DFT results

Crystal  Space group  System  Method  Remark  Binding energy (positive if they attract) [eV]
Ru  P6_3/mmc  C-S pair (interstitial C and S on Ru's site), 96-site supercell, pair distance 1.77 Å, no shared host neighbors, C coordinated to 4 Ru  r2SCAN meta-GGA  not checked against measurements; the interaction reaches far, so further shells and periodic images may matter  0.586